Calculated properties

cubic ZnMo2O4 (space group Fd-3m), neutral V_Zn, in the zinc-rich limit | r²SCAN+U | change in total magnetic moment 2 μ_B
monoclinic Cu2TiS3 (space group C2/m), (20-1) surface, terminated by S over S and Ti | r2SCAN meta-GGA | specific surface energy 0.20 J m-2
α-quartz SiO2 (space group P3221), B on Si's site next to interstitial Na | r2SCAN meta-GGA | pairing energy (positive = bound) for (B_Si-Na_i)• from B_Si× + Na_i• 0.47 eV | pairing energy (positive = bound) for (B_Si-Na_i)× from B_Si′ + Na_i• 1.38 eV
V2.5Ti2.5Se4 (space group I4/m), random alloy | r2SCAN meta-GGA | mean magnitude of m_s(Ti) inside atomic spheres 0.67 μ_B | mean magnitude of m_s(V) inside atomic spheres 1.68 μ_B
tetragonal Ti3Mn2In (space group P4/mmm), (101) surface, terminated by Ti over TiIn | r2SCAN meta-GGA | vacuum work function 3.87 eV
chalcopyrite silver aluminium diselenide (space group I-42d), self-trapped hole | r2SCAN meta-GGA (remark: no self-trapped carrier was found) | polaron binding energy 0.00 eV
cubic antiperovskite Sr3BiN, V_Sr, optimal growth conditions for forming the defect | r²SCAN+rVV10 with HSE06 band edges (remark: further charges may be stable) | defect formation energy at the valence band maximum (q = +1) 2.50 eV | defect formation energy at the valence band maximum (q = -1) 2.53 eV | defect formation energy at the valence band maximum (q = -2) 2.56 eV
orthorhombic CeGaO3 (cerium gallate) (space group Pnma) | r²SCAN+U | magnetic moment 0.20 Bohr magnetons per atom